HSE run on Cu₃AgCd₂Si₂S₄Te₄ (space group C2, no. 5) finished: calculated VBM–CBM gap = 1.13 eV
HSE run on YB₂C₂ (space group I4/mcm, no. 140), Ta dopant on an Y site, 1 in 8 finished: substitutional energy = 3.77 eV
r²SCAN run on Ta₂W₄CN₅ (space group P3m1, no. 156) finished: unit-cell parameter a = 2.899 Å, c = 17.16 Å
HSEsol run on HfB12 (space group Fm-3m), Ga substituting for B, 8.33% Ga finished: density of states within about 0.4 eV of the Fermi energy = 0.102 states/eV per atom
HSE run on Pt₃In₂ (space group P6₃/mmc, no. 194), Rh dopant on a Pt site, 1 in 24 finished: density of states within about 0.4 eV of the Fermi energy = 0.203 states/eV per atom
r²SCAN run on MgZn3SSe3 (space group Cm), (010) surface, 10.0 Å film finished: E_vac − E_VBM = 6.20 eV
rVV10 run on Pt5Se6Te4 (space group P-3m1), Nb substituting for Pt (next to 3 Se and 3 Te), 1 in 20 finished: substitutional energy = 0.17 eV
HSE run on YSc2O4 (space group Cmcm), N substituting for O (next to 2 Sc and 2 Y), 1 in 24 finished: substitutional energy = 2.24 eV